Computed values

1. ScCuSSe (C2/m), (100) surface, 18.6 Å film: r2SCAN+D3(BJ) ionisation energy 4.84 eV
2. wolframite-type gallium orthotantalate, Gd on the Ta site, 1/4 substitution: HSE06 (remark: doubtful: the cell isn't fully relaxed) substitutional energy 4.98 eV